First-principles data

Q: What does HSE06 hybrid DFT give for Lu3FeO6 (space group Cmc21, no. 36) (lattice fixed to that of La3FeO6) (remark: doubtful: a control may not isolate what it is meant to, or may not be quite as described)?
A: The computed band gap is 3.9 eV.